First-principles data

With r²SCAN, we obtain for monoclinic Ca$_{2}$Mo$_{3}$O$_{8}$ [#8] an enthalpy of formation of -2.49 eV/atom.
With LDA, we obtain for hexagonal BaAuGa(11$\bar{2}$4) [#194] an E$_{surf}$ of 0.70 J/m².
With HSE06, we obtain for hexagonal Al$_{4}$SnC$_{4}$ [#186] a computed band gap of 1.44 eV.
With r²SCAN+rVV10, we obtain for Sm2Au2Hg [P4/mbm] a crystal elongation from the Wulff construction of 1, an ECS flatness of 1.03, a percentage of total facet area from the dominant form in the equilibrium morphology of 35 %, a surface energy weighted by Wulff facet area fractions of 1.19 J/m², a formation energy of a 5-nanometer particle of -0.602 eV/atom and a Wadell sphericity of the Wulff polyhedron of 0.96.
With r²SCAN, we obtain for triclinic HoSbO$_{4}$ [#2] an enthalpy of formation of -2.64 eV/atom.
Calculations on orthorhombic La$_{3}$AlTe$_{6}$ [#36] with r²SCAN+rVV10 yield an enthalpy of formation of -1.51 eV/atom.
With r²SCAN, we obtain for cubic ZnBe$_{3}$Te$_{4}$(110) [#215] an E$_{surf}$ of 0.39 J/m².
Calculations on tetragonal Al$_{2}$SiTe [#122] with HSE06 yield a p-type Fermi surface complexity factor calculated with the HSE06 hybrid functional of 0.8, a hole mass m$_{h}$ along the lowest-mass direction with the HSE06 hybrid functional of 0.46 m0, a largest principal hole effective mass (HSE06) of 0.63 m0, a minimum same-k energy spacing between the topmost valence band and the next near the valence band maximum in HSE06 of 0.08 eV, an assured p-type complexity factor at the HSE06 level of 0.8 and an assured m*$_{DOS}$,h (HSE06) of 0.44 m0.
With r²SCAN, we obtain for orthorhombic GdCo$_{2}$Ga [#51] (remark: the magnetic order is undecided) a magnetic moment per atom of 1.08 μB per atom.
Calculations on monoclinic Ti$_{8}$O$_{2}$N$_{3}$(100) [#12] with r²SCAN yield an E$_{surf}$ of 1.91 J/m².
With r²SCAN, we obtain for orthorhombic Gd$_{2}$Cu$_{2}$Tl [#65] a crystal elongation from the Wulff construction of 1.11, an ECS flatness of 1.036, a percentage of total facet area from the dominant form in the equilibrium morphology of 37 %, a surface energy weighted by Wulff facet area fractions of 1.08 J/m², a formation energy of a 5-nanometer particle of -0.130 eV/atom and a Wadell sphericity of the Wulff polyhedron of 0.95.
Calculations on orthorhombic Hf$_{2}$Cu$_{2}$Ga$_{3}$(150) [#63] with r²SCAN yield a vacuum work function of 4.40 eV.